At the rev-vdW-DF2 level, solid Mn(C5H5)(C3H4)(CO)2 (C3H4 has SMILES C=C=C) (molecular crystal, space group P21/c, 8 formula units per primitive cell) shows a mean Mn-C bond length of 2.046 Å, a shortest intermolecular C-H contact of 2.66 Å, a shortest intermolecular O-H contact of 2.41 Å, a shortest intermolecular H-H contact of 2.20 Å and a shortest intermolecular Mn-C contact of 4.25 Å.